DFT results

Q: What does r2SCAN give for tetragonal TaInBiO6 (110) (space group P4_2nm, no. 102) (outermost layer O, subsurface 2 O)?
A: The work function is 6.11 eV.

Q: What does r2SCAN give for high-pressure cubic palladium(II) fluoride (111) (outermost layer 3 F, subsurface F)?
A: The surface formation energy is 0.74 J/m2.

Task: estimate the r2SCAN result for cubic GaCoV6 (111) (space group Pm-3, no. 200) (outermost layer Ga, subsurface 3 V and, on the other side, outermost layer 3 V, subsurface Co).
Answer: surface energy γ̄ (mean of top and bottom surfaces) 2.75 J/m2 and mean direction-averaged surface stress (tensile positive) 2.4 N/m

Task: estimate the r2SCAN result for tetragonal Pd2MgLa2 (110) (space group P4/mbm, no. 127) (outermost layer a half-occupied layer of Mg, subsurface La).
Answer: azimuthally averaged tensile surface stress 0.7 N/m

Q: What does r²SCAN with HSE06 band edges give for the N_O defect in orthorhombic Zr3O3N2 (space group Cmcm, no. 63) (site 4c at 0 0.75 0.25) (remark: further charges may be stable)?
A: The no. of unpaired electrons for defect charge 0 is 1 and the no. of unpaired electrons for defect charge -1 is 0.00.

Task: estimate the r²SCAN with HSE06 band edges result for C on P's site in Li4SrP2 (space group R-3m) (in the growth that favours it most).
Answer: defect formation energy with E_F halfway between the VBM and CBM 2.40 eV

Q: What does r²SCAN with HSE06 band edges give for the V_Ge defect in tetragonal Ge3O4 (space group P4_2/mbc, no. 135) (site 8h at 0.15 0.17 0, in the growth that favours it most) (remark: further charges may be stable)?
A: The defect formation energy with E_F halfway between the VBM and CBM is 0.81 eV.

Task: estimate the r²SCAN+rVV10 with HSE06 band edges result for the V_Cu defect in tetragonal SnZnCuAgTe4 (space group I-4, no. 82) (in the growth that favours it most).
Answer: defect formation energy with E_F halfway between the VBM and CBM 0.28 eV

Task: estimate the r2SCAN result for the (211) surface of La4Os6O19 (space group I23) (ending in O (out of OsO) over O, LaO3 and OsO).
Answer: work function 4.31 eV

Task: estimate the r²SCAN+rVV10 with HSE06 band edges result for the La_Ba defect in trigonal Mg2BaSb2 (space group P-3m1, no. 164) (in the growth that favours it most).
Answer: defect formation energy with E_F halfway between the VBM and CBM -0.34 eV

Q: What does r2SCAN give for the (110) surface of Ag3BiCd2O6 (space group C2/m) (ending in Ag over O)?
A: The work function is 4.61 eV.

Task: estimate the r²SCAN+rVV10 result for orthorhombic Te2SO7 (110) (space group Pmn2_1, no. 31) (outermost layer O, subsurface 2 O).
Answer: theoretical band gap at the surface 3.40 eV

Q: What does r²SCAN with HSE06 band edges give for the Mg_Ga defect in monoclinic GaZnCuSe3 (space group Cm, no. 8)?
A: The no. of unpaired electrons for defect charge 0 is 1 and the no. of unpaired electrons for defect charge -1 is 0.00.

Q: What does r²SCAN with HSE06 band edges give for the V_Ge defect in monoclinic Al4GeO8 (space group C2/m, no. 12) (in the growth that favours it most) (remark: further charges may be stable)?
A: The defect formation energy with E_F halfway between the VBM and CBM is 6.91 eV.

Q: What does r²SCAN with HSE06 band edges give for the P_S defect in orthorhombic Cu4Bi4S9 (space group Pnma, no. 62) (site 4c at 0.19 0.25 0.25, in the growth that favours it most) (remark: further charges may be stable)?
A: The defect formation energy with E_F halfway between the VBM and CBM is 0.94 eV.

Task: estimate the r2SCAN result for the (Sb_Sn–Nb_Sn) defect complex in rutile tin dioxide (remark: at or just beyond a band edge in HSE06).
Answer: (+1/0) donor level above the valence band 2.18 eV